Calculations on Hf on Al's site next to Ti on Al's site in wurtzite AlN (P63mc) (charge 0, spin 1, about C1 symmetry, nucleus: Al with 4 N at 1.87 to 1.90 Å, 5.32 Å from the atom with the most spin) with r²SCAN on HSE06 geometries yield a quadrupole coupling eQVzz/h of ²⁷Al of -2.84 MHz and a net spin on the atom (in its Voronoi cell) of 0.006 electrons.
Calculations on the complex formed by a substitutional C impurity at the Al site and a substitutional Ga impurity at the Al site in alpha-Al2O3 (charge +3, spin 1, about C1 symmetry, nucleus: Al with 6 O at 1.83 to 2.00 Å, 3.26 Å from the atom with the most spin) with r²SCAN on HSE06 geometries (remark: the sign means little, as η is near 1) yield a quadrupole coupling eQVzz/h of ²⁷Al of -3.30 MHz.